formula, symmetry, functional, E − E(C2/c) [meV atom⁻¹]
rutile GeO2, P42/mnm, SevenNet-l3i5+D3(BJ) (machine-learned potential), -104.1
α-quartz SiO2, -, BKS (force field), 47.00